hybrid DFT (HSE06) run on Si hopping along Si⁴⁺-O-Si⁴⁺ in amorphous SiO2 with an oxygen vacancy (across 3: Si-O-Si 118°) (remark: the structure didn't stay intact) finished: energy change in the hop = 3.19 eV